PET-MAD-S 1.6 (machine-learned potential) predicts that the (11-20) surface of Zn4SSe2Te [P3m1] (6.1 Å film) has a surface energy per unit area of 0.36 J/m^2.
DFT-LDA gives orthorhombic Ge1 Si1 W1(100) [Ibam] (film thickness 4.0 Å) (remark: doubtful: it includes the strain energy of another functional's geometry) a surface energy per unit area of 2.02 J/m^2.
GGA-PBE predicts that hexagonal N1 Ta1(101̄0) [P6̄2m] (film thickness 7.6 Å) has a surface energy per unit area of 2.66 J/m^2.
MACE-MPA-0 (machine-learned potential) gives trigonal C1 Nb2(101̄0) [P3̄m1] (film thickness 5.4 Å) a surface energy per unit area of 2.76 J/m^2.
GGA-PBEsol gives cubic Ga2 Ir1 Li1(110) [Fm3̄m] (film thickness 6.4 Å) a surface energy per unit area of 1.16 J/m^2.
r²SCAN predicts that rhombohedral Na1 Nb1 O3(112̄0) [R3c] (film thickness 11.0 Å) has a surface energy per unit area of 1.01 J/m^2.
SevenNet-l3i5 (machine-learned potential) gives monoclinic ordered Ge₀.₅Si₀.₅O₂(010) [Pc] (film thickness 15.3 Å) a surface energy per unit area of 1.60 J/m^2.
PET-OMat-S (machine-learned potential) predicts that the (010) surface of Mg4CdO5 [Immm] (6.5 Å film) has a surface energy per unit area of 0.68 J/m^2.